Simulation summary

Crystal & Symmetry & Functional & Cell volume per atom [Å³ per atom] \\
\hline
ZnSnN2 & R3m & GGA-PBE & 14 \\
hexagonal Mo1 P1 Ru1 & #189 & PET-OMat-S (machine-learned potential) & 14 \\
rhombohedral C1 O1 Ti2 & #166 & GGA-PBEsol & 10 \\
NaScAg2As2 & P-62m & PET-MAD-S 1.6 (machine-learned potential) & 20 \\
monoclinic Mo2 Nb2 S5 Se1 & #6 & r²SCAN & 18 \\
RhCo & R-3m & GGA-PBE & 13 \\
trigonal Hg1 O2 Zn1 & #156 & PET-OMAD-S (machine-learned potential) & 14 \\
monoclinic Si4 W3 Zr2 & #12 & GGA-PBEsol & 16 \\
monoclinic Al4 As1 P2 Sb1 & #6 & SevenNet-l3i5 (machine-learned potential) & 24 \\
monoclinic As2 Ta1 & #12 & GGA-PBEsol & 18 \\
Pb2HfSnO6 & P4mm & r²SCAN & 14 \\
hexagonal Ag1 O2 Rh1 & #194 & MACE-MPA-0+D3(BJ) (machine-learned potential) & 13 \\